[rev-vdW-DF2] IrCoLuGe2 in I-4m2, (001) biaxial strain, ε = +1.5%: DOS within ~0.2 eV of EF = 0.536 states/eV per atom, E_strained − E_unstrained = 5.735 meV per atom, mean in-plane stress σ∥ (positive = tensile) = 3.298 GPa
[PBEsol] LaTi2Zn in P4/mmm, on the lattice of LaSc2Zn (remark: doubtful): DOS within ~0.2 eV of EF = 1.372 states/eV per atom
[r²SCAN+SOC] ZnHf2N in P63/mmc, pressure: 4.5 GPa: DOS within ~0.2 eV of EF = 0.374 states/eV per atom
[optPBE-vdW] Ti3Se in Cmcm: DOS within ~0.2 eV of EF = 0.820 states/eV per atom
[optB88-vdW] W3Mo in P2/m, lattice parameters set to TiW3 values: DOS within ~0.2 eV of EF = 0.507 states/eV per atom, average Fermi velocity = 7.342 10⁵ m/s
[PBEsol+SOC] GaMn2AgTe4 in I-42m (remark: not the ground state): DOS within ~0.2 eV of EF = 0.122 states/eV per atom, maximum local spin moment = 4.238 μ_B, max. abs. orbital moment on a single atom = 0.030 μ_B
[SCAN+rVV10] Cu2SrP in I-4m2: DOS within ~0.2 eV of EF = 0.458 states/eV per atom, average Fermi velocity = 4.054 10⁵ m/s
[r²SCAN+SOC] Al2Pt2LaSc in P-3m1: DOS within ~0.2 eV of EF = 0.660 states/eV per atom